DFT results

transition-state theory on r2SCAN+rVV10 (no better than guessing on published processes) predicts that the initial uptake of tetrakis(dimethylamido)hafnium with no inhibitor on bare TiC(100) versus amorphous HfO2 with 6.7 OH per nm² (precursor at 10 Pa) (remark: this method missed its lab check on sticking probabilities; first steps on ideal surfaces, not a film's selectivity; one patch of a glass that a learned potential made; this approach missed its lab check on selectivity; uptake on TiC(100) may be too high) has a log10 of the uptake rate ratio, TiC(100) versus HfO2, 150 °C of 0.0 and a log10 of the uptake rate ratio, TiC(100) versus HfO2, 250 °C of 0.0.